Computed values

SnHfSi2O8 (space group Cm, monoclinic) | mBJ | directionally averaged hole effective mass (harmonic mean) 2.761 m0